DFT results

r2SCAN gives La<sub>6</sub>CoIr<sub>2</sub> in No. 14 an average QTAIM charge of La of 0.95 e, an average QTAIM charge of Co of -1.49 e and an average QTAIM charge of Ir of -2.12 e.
r2SCAN gives Mg<sub>2</sub>HfSnN<sub>4</sub> in No. 10 an average QTAIM charge of Mg of 1.72 e, an average QTAIM charge of Hf of 2.42 e, an average QTAIM charge of Sn of 2.11 e and an average QTAIM charge of N of -1.99 e.
r2SCAN gives La<sub>6</sub>Sc<sub>2</sub>Mg in No. 12 an average QTAIM charge of La of 0.02 e, an average QTAIM charge of Sc of 0.16 e and an average QTAIM charge of Mg of -0.44 e.
r2SCAN+U gives Sr6Cr2RuO12 in P-1 an average QTAIM charge of Sr of 1.59 e, an average QTAIM charge of Cr of 1.98 e, an average QTAIM charge of Ru of 2.06 e and an average QTAIM charge of O of -1.30 e.
r2SCAN predicts that Ca<sub>4</sub>GeN<sub>4</sub> in No. 2 has an average QTAIM charge of Ca of 1.43 e, an average QTAIM charge of Ge of 1.81 e and an average QTAIM charge of N of -1.89 e.
r2SCAN+rVV10 gives Y2In3SnTe6 in C2/m an average QTAIM charge of Y of 1.81 e, an average QTAIM charge of In of 0.60 e, an average QTAIM charge of Sn of 0.69 e and an average QTAIM charge of Te of -1.02 e.
r2SCAN gives Ca3YS4 in Pmmm an average QTAIM charge of Ca of 1.47 e, an average QTAIM charge of Y of 1.86 e and an average QTAIM charge of S of -1.57 e.
r2SCAN predicts that Y2NiIr3Ga4 in P-4m2 has an average QTAIM charge of Y of 1.84 e, an average QTAIM charge of Ni of -0.29 e, an average QTAIM charge of Ir of -1.57 e and an average QTAIM charge of Ga of 0.33 e.
r2SCAN predicts that Zr<sub>20</sub>Si<sub>13</sub> in No. 10 has an average QTAIM charge of Zr of 1.21 e and an average QTAIM charge of Si of -1.86 e.
r2SCAN gives Co2MnGa in P4/mmm an average QTAIM charge of Co of -0.38 e, an average QTAIM charge of Mn of 0.51 e and an average QTAIM charge of Ga of 0.26 e.
r2SCAN+rVV10 gives barium silver nitride (Ba2AgN) in Cmcm, orthorhombic an average QTAIM charge of Ba of 1.24 e, an average QTAIM charge of Ag of -0.70 e and an average QTAIM charge of N of -1.78 e.
r2SCAN predicts that NaYGe2O6 in C2/c has an average QTAIM charge of Na of 0.90 e, an average QTAIM charge of Y of 2.28 e, an average QTAIM charge of Ge of 2.49 e and an average QTAIM charge of O of -1.36 e.